First-principles data

formula & system & method & remark & result \\
\hline
fragmentation of surface-bound Al(N(CH$_{3}$)$_{2}$)(Cp) into the adsorbates Al(Cp) and N(CH$_{3}$)$_{2}$ on Al$_{3}$Sc(111) terminated by aluminum and scandium & - & optB88-vdW//rev-vdW-DF2 & this method puts whole depositions too far uphill & ΔE$_{rxn}$ (species adsorbed separately) 0.33 eV \\
dissociation of adsorbed RhO(CH$_{2}$CHCH$_{2}$) into adsorbed Rh(CH$_{2}$CHCH$_{2}$) and O on Rh(211) & - & rev-vdW-DF2 & this method puts whole depositions too far uphill & ΔE$_{rxn}$ (species adsorbed separately) -0.12 eV \\
Si(100)-(2×1), with one H on each dimer atom & reaction Si-H* + SiH3(NSi2H6) → Si-SiH3* + disilazane, 1.18 nm² cell & optB88-vdW//r2SCAN+rVV10 & not checked against measurements & adsorbed-product state energy with respect to the isolated reactants -0.17 eV; overall energy change of reaction from isolated reactants to isolated products 0.20 eV; gaseous product desorption energy 0.37 eV \\
OH* dissociation into H* + O* over Si-terminated PtSi(011) (axis order b < a < c) & - & RPBE//rev-vdW-DF2 & not checked against measurements; the surface itself rearranges & ΔE$_{rxn}$ (species adsorbed separately) 0.47 eV \\
elementary step MoO$_{2}$NCl* → MoO$_{2}$Cl* + N* over Mo/N-terminated β-Mo$_{2}$N(001) & - & rev-vdW-DF2 & this method puts whole depositions too far uphill & ΔE$_{rxn}$ (species adsorbed separately) -0.34 eV \\
reaction CoCp(CO)2* + H* → Co(CO)2* + CpH* on Co/Si-terminated CoSi(100) & - & optB88-vdW//rev-vdW-DF2 & this method puts whole depositions too far uphill & ΔE$_{rxn}$ (species adsorbed separately) -0.53 eV \\
CH$_{3}$C(CH)O* → CH$_{3}$CCH* + O* on N/Ti-terminated TiN(100) & - & RPBE//rev-vdW-DF2 & not checked against measurements & ΔE$_{rxn}$ (species adsorbed separately) 1.08 eV \\
Ru(acac)(CO)$_{2}$* dissociation on Ru(10$\bar{1}$5) (forming Ru(CO)$_{2}$* + acac*) & acac: acetylacetonate & RPBE//rev-vdW-DF2 & this method puts whole depositions too far uphill & ΔE$_{rxn}$ (species adsorbed separately) -0.64 eV \\
amorphous SiO2 with 4.1 OH per nm² & reaction O-H* + Ru(EtCp)(NC4H4) → O-Ru(NC4H4)* + EtCpH (Ru(EtCp)(NC4H4) = (ethylcyclopentadienyl)(pyrrolyl)ruthenium), 1.45 nm² cell & rev-vdW-DF2//r2SCAN+rVV10 & not checked against measurements; one patch of a glass that a learned potential made; the reference surface relaxed to a lower form; the slab has a lower form & adsorbed-product state energy with respect to the isolated reactants 0.10 eV; overall energy change of reaction from isolated reactants to isolated products 2.21 eV; ΔE$_{r}$ for non-interacting reactants going to non-interacting products, with the surface annealed 1.74 eV; gaseous product desorption energy 2.11 eV \\
hydroxylated HfO$_{2}$ (monoclinic) ($\bar{1}$11), 2.3 terminal + 2.3 bridging OH/nm^2 & reaction O-H* + SiH3(NSi2H6) → O-SiH3* + disilazane (first ligand exchange), cell cross-section 1.31 nm² parallel to the surface & RPBE//r2SCAN+rVV10 & not checked against measurements & reaction energy for the lowest-energy site found, between separated reactants and separated products -0.03 eV \\
the reaction H2* + F* → HF* + H* on Mo/Si-terminated tetragonal MoSi2(110) & - & optB88-vdW//rev-vdW-DF2 & not checked against measurements & ΔE$_{rxn}$ (species adsorbed separately) 1.10 eV \\
elementary step IrH(CO)$_{3}$* + H* → Ir(CO)$_{3}$* + H$_{2}$* on Ir(111) & - & r2SCAN+rVV10//rev-vdW-DF2 & this method puts whole depositions too far uphill & ΔE$_{rxn}$ (species adsorbed separately) 1.04 eV \\
reaction Ti(CH3CH(CH3)O)2* + H* → Ti(CH3CH(CH3)O)* + CH3CH(CH3)OH* on Si-terminated C49-TiSi2(021) (axes a < c < b) & - & rev-vdW-DF2 & this method puts whole depositions too far uphill; the surface itself rearranges & ΔE$_{rxn}$ (species adsorbed separately) 1.23 eV \\
reaction Al(iPr-amd)* → Al* + iPr-amd* on Al/Co-terminated CoAl(110) & iPr-amd: N,N'-diisopropylacetamidinate & RPBE//rev-vdW-DF2 & this method puts whole depositions too far uphill & ΔE$_{rxn}$ (species adsorbed separately) 2.12 eV \\
Si(001)-(2×1)-H surface with SB steps (rebonded) & reaction Cl(g) + H* → HCl(g) (abstraction by a radical) at a surface Si atom that is rebonded to a step, cell cross-section 4.73 nm² parallel to the surface & HSE06-D3(BJ)//r2SCAN+rVV10 & not checked against measurements; the path is probably at a poor site & reaction energy after desorption of the gaseous product, relative to the separated reactants -1.10 eV; reaction energy excluding product desorption (separated reactants to adsorbed products) -1.36 eV; ΔE$_{des}$ of the gaseous product 0.26 eV \\
clean W(110) & reaction HfCp(NMe2)3 → C11H22HfN3* + H* (by C-H scission; HfCp(NMe2)3 = (cyclopentadienyl)tris(dimethylamido)hafnium) at a full inhibitor layer of butyl(dimethylamino)dimethylsilane (bound by SiMe2(nBu)(NMe2) → SiC8H20N* + ½ H2; 2.0 per nm²), less one molecule per cell,, cell footprint 1.48 nm² & rev-vdW-DF2//r2SCAN+rVV10 & not checked against measurements & adsorbed-product state energy with respect to the isolated reactants -1.79 eV \\